compound; symmetry; functional; result
InVBr4; No. 12; r²SCAN+U+rVV10; bromine 4p band centre (filled states only, Fermi level at zero) -4.10 eV
CuPu3S6; No. 36; r²SCAN; sulfur 3p band centre (filled states only, Fermi level at zero) -2.98 eV